{"formula": "In₄Ni₃ (110) surface", "sg": "C2/m", "case": "7.8 Å film", "xc": "HSE06", "work function [eV]": 4.09}
{"formula": "IrY₂Si (010) surface", "sg": "Amm2", "case": "10.3 Å film", "xc": "HSE12", "work function [eV]": 3.63}
{"formula": "TiIr2In", "sg": "P4/mmm", "case": "(110) surface, 10.5 Å film", "xc": "PBEsol", "work function [eV]": 4.59}
{"formula": "Ta₂TiGe₆", "case": "thin (001)-oriented layer, about 14 Å thick ({0001} on the underlying hexagonal axes)", "xc": "r2SCAN", "work function [eV]": 4.31}
{"formula": "Zn₆Pt₃Sr₂ (101̄0) surface", "sg": "P6̄2m", "case": "13.3 Å film", "xc": "r2SCAN", "work function [eV]": 3.24}
{"formula": "SnWS₂Se₂", "sg": "Cm", "case": "2D sheet, 1 layer", "xc": "HISS", "remark": "doubtful", "work function [eV]": 6.12}
{"formula": "Ir₃Fe₂ (101̄1) surface", "sg": "R3̄m", "case": "6.9 Å film", "xc": "r2SCAN", "work function [eV]": 4.90}
{"formula": "Ni₂PdP", "case": "thin (010)-oriented layer, about 8 Å thick (on the ordered crystal's own axes), with Pt for the outermost Pd", "xc": "rev-vdW-DF2", "work function [eV]": 5.32}
{"formula": "NbSeTe", "sg": "R3m", "case": "2D sheet, 1 layer", "xc": "MS-B86bl", "remark": "doubtful", "work function [eV]": 5.22}
{"formula": "MoNb₈ (100) surface", "sg": "I4/mmm", "case": "9.8 Å film", "xc": "PBEsol", "work function [eV]": 3.74}
{"formula": "Pt₂Nb₃Ti₄", "case": "thin (101̄0)-oriented layer, about 8 Å thick (on the ordered crystal's own axes), with Au for the outermost Pt", "xc": "PBEsol", "work function [eV]": 4.02}
{"formula": "AlPdMg₂ (0001) surface", "sg": "P6₃/mmc", "case": "8.6 Å film", "xc": "vdW-DF-C09", "work function [eV]": 2.49}
{"formula": "Sn₆CuAu₅ (112̄0) surface", "sg": "P3̄1m", "case": "11.2 Å film", "xc": "HSE06", "work function [eV]": 4.41}
{"formula": "CoTeS", "sg": "P3m1", "case": "2D sheet, 1 layer", "xc": "HSE06", "remark": "doubtful", "work function [eV]": 4.89}
{"formula": "WTa₃", "case": "thin (110)-oriented layer, about 9 Å thick, with Mo for the outermost W", "xc": "HISS", "work function [eV]": 4.90}
{"formula": "RuHfSi (010) surface", "sg": "Pnma", "case": "8.1 Å film", "xc": "r2SCAN+SOC", "work function [eV]": 4.51}